Computed values

Compound & Symmetry & System & Theory & Remark & Result \\
\hline
diamond-cubic Ge & Fd$\bar{3}$m, #227 & Si$_{Ge}$-N$_{Ge}$ pair, global-minimum configuration found for each charge state & HSE06 hybrid DFT & - & E(0/-) - E$_{VBM}$ 0.29 eV; dε(0/-1)/dP, referenced to the VBM -11 meV/GPa; ∂(E$_{CBM}$ − ε(0/-1))/∂P 62 meV/GPa \\
ordered Hf$_{0.5}$Zr$_{0.5}$O$_2$ & Pc, #7 & Y$_{Zr}$-La$_{Hf}$ pair, ordered alloy, lowest-energy configuration for each charge state & HSE06 hybrid DFT & the pair may not be bound; not checked against measurements & E(0/2-) - E$_{VBM}$ 1.08 eV; dε(0/-2)/dP, referenced to the VBM 3 meV/GPa; ∂(E$_{CBM}$ − ε(0/-2))/∂P 8 meV/GPa \\
3R-MoS2 & R3m & Rh on Mo's site & r2SCAN+rVV10 with HSE06 band edges & less sure for a partly filled d or f shell & E(+/0) - E$_{VBM}$ 0.35 eV; E$_{CBM}$ - E(+/0) 1.08 eV; E(0/-) - E$_{VBM}$ 0.75 eV; E$_{CBM}$ - E(0/-) 0.68 eV \\
α-Al2O3 & R-3c & C on O's site next to Hf on Al's site, in its lowest form at each charge & HSE06 hybrid DFT & not checked against measurements & E(+/0) - E$_{VBM}$ 2.96 eV; dε(+1/0)/dP, referenced to the VBM 3 meV/GPa; ∂(E$_{CBM}$ − ε(+1/0))/∂P 49 meV/GPa \\